DFT results

When the reaction cyclo[C(CH2CH3)CH2CH2CHCH]* → EtCpH* + H* on Ir(111) (EtCpH: 1-ethylcyclopentadiene) is calculated with rev-vdW-DF2 (remark: this method missed its lab check), the activation energy from the adsorbed reactant is 0.31 eV.